Computed values

According to r2SCAN, tetragonal Cd2SO (P-4m2, #115) has an ω_max(Γ) of the simulation cell of 408.8 1/cm.
At the PBEsol level, K3RbSn2As4 (Cm) shows an ω_max(Γ) of the simulation cell of 230.7 1/cm.
At the r2SCAN level, monoclinic Mg3Zn2S2SeTe2 (Cm, #8) shows an ω_max(Γ) of the simulation cell of 354.5 1/cm and a Zn5S2SeTe2–Mg5S2SeTe2 mixing energy (Cm endmembers as reference) of 42.35 meV atom⁻¹.
According to PET-MAD-S 1.6 (machine-learned potential), tetragonal VIr3Al2 (P4/mmm, #123) has an ω_max(Γ) of the simulation cell of 405.5 1/cm.